Simulation summary

crystal  symmetry  case  functional  longest distance from Bi to its first shell of neighbours [Å]  strain normal to the (100) plane [%]
BiSbS3  C2  +2.4% biaxial strain in the (100) plane  PBE  2.643  -1.514